Simulation summary

- SiON wet-etch step in which H₃PO₄ cleaves the Si-O bond of the model cluster Si(NH₂)₃-OSiH₃ in water, with 3 extra explicit water molecules and 1 M etchant, via an associative route: ωB97M-V/C-PCM//B3LYP-D4 (remark: this method missed its lab check; the change with temperature is unreliable; probably overstates the barrier, as another protonated group would leave first) log10 of the Eyring rate per bond in s⁻¹ (80 °C, 1 mol/L of etchant) -3.4, log10 of the Eyring rate per bond in s⁻¹ (160 °C, 1 mol/L of etchant) -0.4
- aqueous-phase Si–C bond cleavage by H2O in a Si(OH)F₂-CH₃ cluster model of low-k organosilicate glass, 3 additional explicit water molecules, pure water, associative mechanism: DLPNO-CCSD(T)/CBS//B3LYP-D4 plus ωB97M-V/SMD solvation (remark: this method missed its lab check; the change with temperature is unreliable) log10 of the Eyring rate per bond in s⁻¹ (80 °C, in pure water) -14.7, log10 of the Eyring rate per bond in s⁻¹ (160 °C, in pure water) -11.2
- aqueous cleavage of the Si-N bond of Si(NH2)2-NH in the ring Si(NH2)2NH(SiH2NH) (a cluster model of silicon nitride) by F⁻, with 3 extra explicit water molecules and 1 M etchant, via an associative route: LC-ωPBE-D3(BJ)/SMD//B3LYP-D4 (remark: this method missed its lab check; the change with temperature is unreliable; ωB97M-V's Si-N barriers are far below those from measured etch rates) log10 of the Eyring rate per bond in s⁻¹ (80 °C, 1 mol/L of etchant) 2.3
- aqueous cleavage of the Sn-O bond of Sn(OH)3-OGa(OH)2(H2O) (a cluster model of an oxide of In, Ga, Zn or Sn, such as IGZO or ITO) by water, hydrolysis in pure water, 3 additional explicit water molecules: LC-ωPBE-D3(BJ)/SMD//B3LYP-D4 (remark: this method missed its lab check; the change with temperature is unreliable; the metal has fewer neighbors than in many solids, so may react far more easily than its film; the metal may hold too few waters; ωB97M-V's barriers on metals are below measured ones; forms with a further bridge, which can be much lower, were left out) log10 of the Eyring rate per bond in s⁻¹ (80 °C, in pure water) 6.4, log10 of the Eyring rate per bond in s⁻¹ (160 °C, in pure water) 7.5
- Mo–O bond cleavage in MoO₂(OH)-OMoO₂OH (a cluster model of MoO₃) by F⁻ in aqueous solution, 1 M etchant, 3 more waters treated explicitly, bond from the metal to the incoming group forms first: DLPNO-CCSD(T)/CBS//B3LYP-D4 plus ωB97M-V/SMD solvation (remark: this method missed its lab check; the change with temperature is unreliable; the vibrations don't confirm a saddle; the metal has fewer neighbors than in many solids, so may react far more easily than its film; the metal may hold too few waters; ωB97M-V's barriers on metals are below measured ones; forms with a further bridge, which can be much lower, were left out) log10 of the Eyring rate per bond in s⁻¹ (80 °C, 1 mol/L of etchant) 6.5
- the aqueous oxidation of the Si-Si bond of SiH2-SiH2 in the ring SiH2(SiH2)4 (a cluster model of amorphous silicon) by HO2⁻, 3 further explicit waters, etchant at 1 mol/L, multistep oxidation: ωB97M-V/C-PCM//B3LYP-D4 (remark: this method missed its lab check; the change with temperature is unreliable) log10 of the Eyring rate per bond in s⁻¹ (80 °C, 1 mol/L of etchant) 5.0
- Ge–O bond cleavage in Ge(OH)₃-OGe(OH)₃ (GeO₂ cluster model) by HO₂⁻ in aqueous solution with the anion's O–O bond left intact, with 3 extra explicit water molecules and 1 M etchant, via an associative route: LC-ωPBE-D3(BJ)/SMD//B3LYP-D4 (remark: this method missed its lab check; the change with temperature is unreliable) log10 of the Eyring rate per bond in s⁻¹ (80 °C, 1 mol/L of etchant) 6.3
- breaking of the Si-O bond in a cluster model of SiO₂, Si(OH)₂F-OSiH₃, on reaction with OH⁻ in the aqueous phase, with 2 extra explicit water molecules and 1 M etchant, via an associative route: DLPNO-CCSD(T)/CBS//B3LYP-D4 plus ωB97M-V/SMD solvation (remark: this method missed its lab check; the change with temperature is unreliable) log10 of the Eyring rate per bond in s⁻¹ (80 °C, 1 mol/L of etchant) 3.4
- the aqueous cleavage of the Si-N bond of Si(OH)3-NHCH3 (a cluster model of SiCN) by water, 3 further explicit waters, in pure water, associative path: PBE0-D3(BJ)/SMD//B3LYP-D4 (remark: this method missed its lab check; the change with temperature is unreliable; ωB97M-V's Si-N barriers are far below those from measured etch rates) log10 of the Eyring rate per bond in s⁻¹ (80 °C, in pure water) 4.4, log10 of the Eyring rate per bond in s⁻¹ (160 °C, in pure water) 4.2
- oxidation of the Si–Ge bond in the SiGe cluster model SiH₂(GeH₃)-GeH₃ by H₂O₂ in aqueous solution, explicit solvation by 3 extra waters, 1 molar etchant, oxidation in more than one elementary step: r²SCAN-D4/SMD//B3LYP-D4 (remark: this method missed its lab check; the change with temperature is unreliable; ωB97M-V's barriers for Ge and SiGe are far above those from measured etch rates) log10 of the Eyring rate per bond in s⁻¹ (80 °C, 1 mol/L of etchant) -2.0
- the aqueous cleavage of the Si-H bond of SiF3-H by OH⁻, 3 further explicit waters, etchant at 1 mol/L, associative path: DLPNO-CCSD(T)/CBS//B3LYP-D4 plus ωB97M-V/SMD solvation (remark: this method missed its lab check; the change with temperature is unreliable) log10 of the Eyring rate per bond in s⁻¹ (80 °C, 1 mol/L of etchant) -3.8
- the aqueous oxidation of the Ge-Si bond of Ge(SiH3)3-SiH3 (a cluster model of SiGe) by H2O2, 3 further explicit waters, etchant at 1 mol/L, one-step oxidation: ωB97M-V/C-PCM//B3LYP-D4 (remark: this method missed its lab check; the change with temperature is unreliable; ωB97M-V's barriers for Ge and SiGe are far above those from measured etch rates) log10 of the Eyring rate per bond in s⁻¹ (80 °C, 1 mol/L of etchant) -8.9
- Si–H bond oxidation in SiH₃-H by aqueous peracetic acid (PAA), one-step oxidation pathway at c_etchant = 1 M, model with 3 additional explicit H₂O: PBE0-D3(BJ)/SMD//B3LYP-D4 (remark: this method missed its lab check; the change with temperature is unreliable) log10 of the Eyring rate per bond in s⁻¹ (80 °C, 1 mol/L of etchant) -5.9
- Si(NH₂)₃–N(CH₃)SiH₃ + H₃O⁺(aq) (Si–N acid hydrolysis, SiCN cluster model), with 3 extra explicit water molecules and 1 M etchant, via an associative route: ωB97M-V/C-PCM//B3LYP-D4 (remark: this method missed its lab check; the change with temperature is unreliable; probably overstates the barrier, as another protonated group would leave first; ωB97M-V's Si-N barriers are far below those from measured etch rates) log10 of the Eyring rate per bond in s⁻¹ (80 °C, 1 mol/L of etchant) 2.4, log10 of the Eyring rate per bond in s⁻¹ (160 °C, 1 mol/L of etchant) 4.1
- breaking of the Ga-As bond in a cluster model of GaAs, Ga(OH)₂(H₂O)-AsH₂, on reaction with OH⁻ in the aqueous phase, no further explicit waters, etchant at 1 mol/L, hydrolysis: LC-ωPBE-D3(BJ)/SMD//B3LYP-D4 (remark: this method missed its lab check; the change with temperature is unreliable; the metal has fewer neighbors than in many solids, so may react far more easily than its film; the metal may hold too few waters; with so few waters the separated reactants lie too high, so the etchant seems too reactive; ωB97M-V's barriers on metals are below measured ones) log10 of the Eyring rate per bond in s⁻¹ (80 °C, 1 mol/L of etchant) -1.0
- cleavage of the Ta-N bond by aqueous F⁻ in the TaO(OH)₂-NHTaO(OH)₂ cluster model of an oxidized Ta nitride surface, 1 M etchant, 3 more waters treated explicitly, bond from the metal to the incoming group forms first: LC-ωPBE-D3(BJ)/SMD//B3LYP-D4 (remark: this method missed its lab check; the change with temperature is unreliable; the metal has fewer neighbors than in many solids, so may react far more easily than its film; the metal may hold too few waters; ωB97M-V's barriers on metals are below measured ones; forms with a further bridge, which can be much lower, were left out) log10 of the Eyring rate per bond in s⁻¹ (80 °C, 1 mol/L of etchant) 4.8
- Si–O bond cleavage in Si(OSiH₃)F₂-OSiH₃ (a cluster model of SiO₂) by HF in aqueous solution, 1 further explicit water, etchant at 1 mol/L, associative path: r²SCAN-D4/SMD//B3LYP-D4 (remark: this method missed its lab check; the change with temperature is unreliable) log10 of the Eyring rate per bond in s⁻¹ (80 °C, 1 mol/L of etchant) 4.9
- the aqueous cleavage of the Si-O bond of Si(OSi(OH)3)(OH)2-OSi(OH)3 (a cluster model of SiO2) by H3PO4, 3 further explicit waters, etchant at 1 mol/L, associative path: LC-ωPBE-D3(BJ)/SMD//B3LYP-D4 (remark: this method missed its lab check; the change with temperature is unreliable) log10 of the Eyring rate per bond in s⁻¹ (80 °C, 1 mol/L of etchant) 1.9, log10 of the Eyring rate per bond in s⁻¹ (160 °C, 1 mol/L of etchant) 1.7
- aqueous cleavage of the Si-N bond of Si(OH)-NH at a corner of the cage Si4(NH)6, whose other corners bear H (a cluster model of silicon nitride) by acid hydrolysis with H3O⁺, with 3 extra explicit water molecules and 1 M etchant, via an associative route: r²SCAN-D4/SMD//B3LYP-D4 (remark: this method missed its lab check; the change with temperature is unreliable; ωB97M-V's Si-N barriers are far below those from measured etch rates) log10 of the Eyring rate per bond in s⁻¹ (80 °C, 1 mol/L of etchant) 9.5, log10 of the Eyring rate per bond in s⁻¹ (160 °C, 1 mol/L of etchant) 9.5
- hydrolytic cleavage of the silicon–oxygen bond of the SiO₂ model compound Si(OH)₂F-OSiH₃ facilitated by aqueous NH₃, with 3 extra explicit water molecules and 1 M etchant, via an associative route: PBE0-D3(BJ)/SMD//B3LYP-D4 (remark: this method missed its lab check; the change with temperature is unreliable) log10 of the Eyring rate per bond in s⁻¹ (80 °C, 1 mol/L of etchant) 4.8
- reaction in which aqueous H₂O₂ retains its O–O bond while splitting the Ta–N bond of a TaO(OH)₂-NHTaO(OH)₂ cluster mimicking an oxidized tantalum nitride surface, 1 M etchant, 3 more waters treated explicitly, bond from the metal to the incoming group forms first: PBE0-D3(BJ)/SMD//B3LYP-D4 (remark: this method missed its lab check; the change with temperature is unreliable; rough, as its top isn't a saddle; the metal has fewer neighbors than in many solids, so may react far more easily than its film; the metal may hold too few waters; ωB97M-V's barriers on metals are below measured ones; forms with a further bridge, which can be much lower, were left out) log10 of the Eyring rate per bond in s⁻¹ (80 °C, 1 mol/L of etchant) 9.0
- aqueous cleavage of the Si-O bond of Si(OH)2-O in the ring Si(OH)2O(SiH2O)3 (a cluster model of SiO2) by F⁻, with 3 extra explicit water molecules and 1 M etchant, via an associative route: PBE0-D3(BJ)/SMD//B3LYP-D4 (remark: this method missed its lab check; the change with temperature is unreliable) log10 of the Eyring rate per bond in s⁻¹ (80 °C, 1 mol/L of etchant) 2.0
- breaking of the Si-O bond in a cluster model of SiO₂, Si(OH)₃-OSi(OH)F₂, on reaction with HF₂⁻ in the aqueous phase, with 3 extra explicit water molecules and 1 M etchant, via an associative route: PBE0-D3(BJ)/SMD//B3LYP-D4 (remark: this method missed its lab check; the change with temperature is unreliable) log10 of the Eyring rate per bond in s⁻¹ (80 °C, 1 mol/L of etchant) 6.6
- F⁻-induced Si–Si bond scission in the silicon model cluster SiH₂(SiH₃)–SiH₃ in water, with 3 extra explicit water molecules and 1 M etchant, via an associative route: ωB97M-V/C-PCM//B3LYP-D4 (remark: this method missed its lab check; the change with temperature is unreliable; rough, as its top isn't a saddle) log10 of the Eyring rate per bond in s⁻¹ (80 °C, 1 mol/L of etchant) -2.5